formula; symmetry; functional; energy relative to the composition-weighted average of WC and NbC in their P-6m2 forms [meV per atom]
niobium tungsten carbide (NbWC2); Imm2; PET-OMat-S (machine-learned potential); -29.36